Calculated properties

With r2SCAN+rVV10 on rescaled r2SCAN geometries, we obtain for H migration by the interstitial mechanism in TiSi in Pnma (remark: not checked against measurements) a migration barrier for diffusion along [010] (without zero-point energy) of 0.65 eV and a migration barrier for diffusion along [010] (with zero-point energy from r2SCAN) of 0.67 eV.

Calculations on a C atom (in C5H7O2; bonded to O and 2 C; one of 2 alike) of reacted acetylacetone (enol) (split into C5H7O2 (on Zr) and H (on O)) on clean m-ZrO2(-111) (at a coverage of 0.75/nm²) with r2SCAN ΔSCF on r2SCAN+rVV10 geometries (remark: its lab check passed, but had no case like this; other products may be lower) yield a core-level C 1s binding energy (from the vacuum level of the adsorbate-free surface, calibrated to one measured line) of 292.15 eV.

Calculations on the gas-phase dissociative electron attachment e⁻ + IrCp(OH2) → Ir(OH2)⁻ (as loosely held pieces) + Cp with PBE0-D3(BJ)//ωB97X-D3(BJ) (remark: not checked against measurements; a ground state's spin is unsure) yield a thermochemical threshold energy at 0 K of 1.82 eV.

With rev-vdW-DF2 on r2SCAN+rVV10 geometries, we obtain for the reaction Si-C + HCl → Si-Cl + H-C of one molecule with one Si-C bond in carbon-bridged OSG (SiCOH) with bridging CH2:O = 1:3 (model Si32C16O48H32) (one bond chosen for product stability, 1.9 Å long, coordination 1 O + 3 C at the attacked Si and 2 H + 2 Si at the leaving C, angles to the bond at that C 108°, 109°, 117°) (remark: barely checked against measurements; the glass is a bond-switching model; probably about 0.2 eV too low, to judge by coupled cluster on molecules) a transition-state energy (relative to the free gas and the empty glass) of 2.12 eV and an activation barrier (from the molecule's lowest state beside the bond) of 2.25 eV.